Calculated properties

formula	system	method	remark	quadrupole coupling C_Q of ¹⁷O [MHz]	field-gradient asymmetry η
reduced-density amorphous InGaZnO4 (ρ = 5.53 g cm⁻³)	O atom (bonded to 2 In and 3 Zn; 3.65 Å from the defect) at interstitial H (charge -1; as H on metal; nearest metals In at 1.8 Å, In at 2.0 Å, In at 3.3 Å, Zn at 3.4 Å and Ga at 3.4 Å)	r²SCAN	such values missed their lab check; a learned potential made the glass; usually not the lowest form at this charge	-1.59	0.61